First-principles data

r2SCAN+rVV10 run on orthorhombic Rb4Au2SbP in #38 finished: electric field gradient (EFG) Vzz at gold nuclei = -54.3 ×10²¹ V/m², asymmetry parameter of the electric field gradient at Au = 0.04, absolute value of eQV_zz/h at the gold nucleus = 718 MHz, highest Au NQR frequency = 359 MHz
r2SCAN run on KIrBeH6 in P312, 193Ir Mössbauer spectrum finished: ΔEQ(Ir) = 2.26 mm/s, electric field gradient (EFG) Vzz at iridium nuclei = 14.7 ×10²¹ V/m², asymmetry parameter of the electric field gradient at Ir = 0.00
r2SCAN+rVV10 run on Sr2Pd4AuBi3 in P-4m2 finished: electric field gradient (EFG) Vzz at gold nuclei = 12.3 ×10²¹ V/m², asymmetry parameter of the electric field gradient at Au = 0.00
HSE06 run on glassy Si42.86N57.14, interstitial C, site-averaged (remark: this method failed its lab check in oxides; a learned potential made the glass) finished: charge-state transition level (-1/-2) referenced to the VBM = 2.42 eV, charge-state transition level (-1/-2) under the CBM = 1.79 eV, charge-state transition level (+2/0) referenced to the VBM = 1.23 eV, charge-state transition level (+2/0) under the CBM = 2.98 eV, charge-state transition level (0/-2) referenced to the VBM = 2.58 eV, charge-state transition level (0/-2) under the CBM = 1.63 eV